Computed values

Formula & Space group & System & Functional & Remark & Result \\
\hline
CsKCdO$_2$ & P2$_1$/c & - & r²SCAN & - & formation energy -1.3 eV per atom \\
Co4Fe3S8 & P222 & - & r²SCAN & - & formation energy -0.5 eV per atom \\
MgAl$_2$SiN$_4$ & Pmn2$_1$ & - & r²SCAN & - & net magnetic moment 0.0 μB per atom \\
half-Heusler ZrPtSn & - & - & HSE & - & calculated band gap 1.3 eV \\
SrPdSn3 & I4mm & - & r²SCAN & - & formation energy -0.6 eV per atom \\
spinel CoFe$_2$O$_4$ & - & double counting: following, kelvin: 600 & PBEsol+DMFT at 600 K & - & magnetic ions' share of the states at the poorer edge of the gap by DMFT, taken as 0 if there is no gap or a wide band sets it 29 % \\
BaPbF$_4$ & P2$_1$/m & treated as non-magnetic & PBE0 & - & calculated least direct gap 7.17 eV; density 6.72 g/cm³ \\
AgSe$_2$O$_5$ & C2/c & - & PBE+D3 & the magnetic order is undecided & largest atomic moment 0.18 μB; magnetisation 0.00 T; size of the spin polarisation at Fermi level 0.0 %; lead of parallel spins over the best other order -3 meV per magnetic atom \\